- amorphous InGaZnO4 of low density (4.75 g/cm³), O atom (neighbours Zn at 1.91 Å (which has 3 O), In at 2.10 Å (5 O), In at 2.10 Å (4 O); 2.87 Å from the defect) at an O vacancy (charge 0; the missing O was bonded to 2 In, 1 Ga and 1 Zn; nearest metals Zn at 1.8 Å, Ga at 1.9 Å, In at 2.6 Å, In at 2.6 Å and Ga at 3.3 Å): r2SCAN with half a core hole (remark: such values missed their lab check; a learned potential made the glass) defect-induced shift of the same atom's O K-edge onset -0.39 eV, O K-edge XANES centroid shift (same atom, with defect minus without) -0.06 eV
- amorphous InGaO_x (In/Ga = 2/1), O atom (neighbours Ga at 1.91 Å (which has 5 O), In at 2.04 Å (5 O), In at 2.07 Å (5 O); 3.92 Å from the defect) at an O vacancy (charge +2; the missing O was bonded to 3 In and 1 Ga; nearest metals Ga at 1.8 Å, In at 2.1 Å, In at 2.1 Å, In at 2.6 Å and Ga at 3.8 Å): r2SCAN with half a core hole (remark: such values missed their lab check; a learned potential made the glass; includes a lasting rearrangement of the glass) defect-induced shift of the same atom's O K-edge onset -0.18 eV, O K-edge XANES centroid shift (same atom, with defect minus without) 0.07 eV
- amorphous GaZnO_x (Ga/Zn = 1/1), O atom (of a hydroxyl; neighbours Ga at 1.88 Å (which has 4 O), Zn at 2.00 Å (5 O); H at 0.966 Å; 0.97 Å from the defect) at interstitial H (charge +1; as a hydroxyl; nearest metals Ga at 2.4 Å, Zn at 2.4 Å, Ga at 3.0 Å, Zn at 3.1 Å and Zn at 3.5 Å): LAK with a full core hole on r2SCAN geometries (remark: such values missed their lab check; a learned potential made the glass) defect-induced shift of the same atom's O K-edge onset 0.49 eV, O K-edge XANES centroid shift (same atom, with defect minus without) 0.66 eV
- amorphous In-Ga oxide (In:Ga = 1:1), O atom (neighbours Ga at 1.83 Å (which has 4 O), Ga at 1.92 Å (4 O), Ga at 1.96 Å (3 O); 3.3 Å from the defect) at an O vacancy (charge 0; the missing O was bonded to 3 In and 1 Ga; nearest metals Ga at 1.6 Å, In at 2.1 Å, In at 2.6 Å, In at 2.6 Å and Ga at 3.6 Å): r2SCAN with half a core hole (remark: such values missed their lab check; a learned potential made the glass) defect-induced shift of the same atom's O K-edge onset -0.48 eV, O K-edge XANES centroid shift (same atom, with defect minus without) -0.11 eV
- amorphous In-Zn oxide (In:Zn = 1:1), O atom (neighbours Zn at 1.95 Å (which has 4 O), In at 2.07 Å (5 O), In at 2.14 Å (6 O), In at 2.25 Å (5 O); 2.55 Å from the defect) at an O vacancy (charge 0; the missing O was bonded to 3 In and 1 Zn; nearest metals Zn at 1.6 Å, In at 2.0 Å, In at 2.0 Å, In at 2.9 Å and In at 3.1 Å): r2SCAN with half a core hole (remark: such values missed their lab check; a learned potential made the glass) defect-induced shift of the same atom's O K-edge onset -0.51 eV, O K-edge XANES centroid shift (same atom, with defect minus without) -0.11 eV
- amorphous In-Zn oxide (In:Zn = 1:2), O atom (neighbours Zn at 1.98 Å (which has 4 O), Zn at 1.99 Å (4 O), Zn at 2.00 Å (4 O), In at 2.08 Å (5 O); 2.38 Å from the defect) at an O vacancy (charge +2; the missing O was bonded to 2 In and 2 Zn; nearest metals In at 2.4 Å, Zn at 2.5 Å, Zn at 2.7 Å, In at 2.8 Å and Zn at 2.9 Å): LAK with a full core hole on r2SCAN geometries (remark: such values missed their lab check; a learned potential made the glass; includes a lasting rearrangement of the glass) defect-induced shift of the same atom's O K-edge onset -0.35 eV, O K-edge XANES centroid shift (same atom, with defect minus without) 0.03 eV
- amorphous In-Ga-Zn-O (In:Ga:Zn = 1:2:1), O atom (of those within 4 Å) whose 1s level changes most at an O vacancy (charge 0): r2SCAN with a full core hole (remark: such values missed their lab check; a learned potential made the glass; some sites include a lasting rearrangement of the glass) chemical shift of the O K-edge NEXAFS onset from the same atom's defect-free value, mean across 32 sites -0.27 eV, O K-edge XANES onset shift vs. the same atom without the defect (min of 32 sites) -1.20 eV, highest value over 32 sites of the oxygen K-edge X-ray absorption onset shift, referenced to the same atom without the defect 0.25 eV, O K-edge NEXAFS onset shift scatter (1σ, N = 32 sites) 0.30 eV, O K-edge XAS onset shift vs. the same atom without the defect (mean of the 7 sites with 2 Ga and 1 Zn nearest neighbors) -0.13 eV, O K-edge XAS onset shift vs. the same atom without the defect (mean of the 3 sites with 2 In and 1 Ga nearest neighbors) -0.39 eV
- amorphous GaZnO_x (Ga/Zn = 2/1), O atom (of a hydroxyl; neighbours Ga at 1.84 Å (which has 4 O), Ga at 1.93 Å (5 O); H at 1.008 Å; 1.01 Å from the defect) at interstitial H (charge +1; as a hydroxyl; nearest metals Ga at 2.3 Å, Ga at 2.5 Å, Ga at 2.5 Å, Ga at 2.7 Å and Zn at 2.8 Å): r2SCAN with half a core hole (remark: such values missed their lab check; a learned potential made the glass; includes a lasting rearrangement of the glass) defect-induced shift of the same atom's O K-edge onset 1.65 eV, O K-edge XANES centroid shift (same atom, with defect minus without) 1.53 eV
- amorphous InZnO_x (In/Zn = 5/1), O atom (neighbours Zn at 2.11 Å (which has 5 O), Zn at 2.16 Å (4 O), In at 2.17 Å (5 O), In at 2.18 Å (3 O); 2.62 Å from the defect) at an O vacancy (charge 0; the missing O was bonded to 2 In and 1 Zn; nearest metals In at 1.2 Å, In at 2.1 Å, Zn at 2.2 Å, Zn at 3.1 Å and In at 3.4 Å): LAK with a full core hole on r2SCAN geometries (remark: such values missed their lab check; a learned potential made the glass) defect-induced shift of the same atom's O K-edge onset -0.22 eV, O K-edge XANES centroid shift (same atom, with defect minus without) 0.07 eV
- amorphous In-Ga-Zn-O (In:Ga:Zn = 3:2:1), O atom (of a hydroxyl; neighbours In at 2.15 Å (which has 6 O), In at 2.19 Å (5 O), Zn at 2.42 Å (5 O); H at 0.985 Å; 0.98 Å from the defect) at interstitial H (charge +1; as a hydroxyl; nearest metals In at 2.4 Å, In at 2.6 Å, Ga at 2.6 Å, Ga at 2.6 Å and Zn at 2.7 Å): LAK with a full core hole on r2SCAN geometries (remark: such values missed their lab check; a learned potential made the glass) defect-induced shift of the same atom's O K-edge onset 1.66 eV, O K-edge XANES centroid shift (same atom, with defect minus without) 0.59 eV
- amorphous GaZnO_x (Ga/Zn = 1/5), O atom (of a hydroxyl; neighbours Zn at 2.02 Å (which has 4 O), Zn at 2.06 Å (5 O), Zn at 2.06 Å (4 O); H at 0.975 Å; 0.97 Å from the defect) at interstitial H (charge +1; as a hydroxyl; nearest metals Zn at 2.4 Å, Zn at 2.4 Å, Zn at 2.5 Å, Zn at 2.6 Å and Zn at 2.8 Å): LAK with a full core hole on r2SCAN geometries (remark: such values missed their lab check; a learned potential made the glass; includes a lasting rearrangement of the glass) defect-induced shift of the same atom's O K-edge onset 1.26 eV, O K-edge XANES centroid shift (same atom, with defect minus without) 0.56 eV